Computed values

[r2SCAN meta-GGA] TaPt6Sn (space group P4/mmm): bulk elastic modulus = 237 GPa
[PET-OMat-S (machine-learned potential)] MnZn2 (space group P4/mmm) (remark: not the ground state): bulk elastic modulus = 63 GPa
[MACE-MPA-0 (machine-learned potential)] InGa5P2Sb4 (space group P3m1): bulk elastic modulus = 53 GPa
[MACE-MPA-0 (machine-learned potential)] Cu3VSe2Te2 (space group R3m): bulk elastic modulus = 28 GPa